Calculated properties

With HSE06, we obtain for Ga2SbSeBr (Pmn21) a formation energy per atom of -0.6 eV atom⁻¹.
Calculations on K2S2O3 (Pnma) with r2SCAN+rVV10 yield a formation energy per atom of -1.7 eV atom⁻¹. Measurements on K2S2O3 (phase not stated) find a formation enthalpy of -272.3 kcal/mol.
With r²SCAN, we obtain for neodymium aluminum oxide perovskite (R-3c) a formation energy per atom of -3.6 eV atom⁻¹. In the lab, it shows a formation enthalpy of -1794.1 kJ/mol (perovskite, 298 K).
With r2SCAN+rVV10, we obtain for NaSr<sub>2</sub>Sn<sub>3</sub> (Cmcm) a formation energy per atom of -0.6 eV atom⁻¹.
With PBEsol, we obtain for Sc<sub>3</sub>Ta<sub>2</sub>N<sub>6</sub> (C2/m) a formation energy per atom of -1.6 eV atom⁻¹.
With r²SCAN, we obtain for Lu<sub>3</sub>YB<sub>4</sub> (R-3m) a formation energy per atom of -0.5 eV atom⁻¹.
Calculations on Y<sub>2</sub>CS (R-3m) with r²SCAN yield a formation energy per atom of -1.5 eV atom⁻¹.
Calculations on Ag<sub>2</sub>PbBr<sub>4</sub> (I4/mmm) (no spin) with r²SCAN yield a formation energy per atom of -0.7 eV atom⁻¹.
With r2SCAN+D4, we obtain for bismuth(III) chloride (P6<sub>3</sub>22) a formation energy per atom of -1.2 eV atom⁻¹. In the lab, BiCl3 (phase not stated) shows a formation enthalpy of -379.1 kJ/mol (298 K).
With r²SCAN, we obtain for CaPd2Al2 (I4/mmm) a formation energy per atom of -0.8 eV atom⁻¹.
With r²SCAN, we obtain for KTi3Bi3Te (R-3m) a formation energy per atom of -0.5 eV atom⁻¹.
Calculations on Na<sub>2</sub>AuSb (P6<sub>3</sub>/mmc) with r2SCAN+rVV10 yield a formation energy per atom of -0.5 eV atom⁻¹.